Computed values

Q: What does r2SCAN give for Zr2TiGa (space group P4/mmm)?
A: The shortest Zr–Ga bond length is 2.97 Å and the shortest Zr–Ti bond length is 2.97 Å.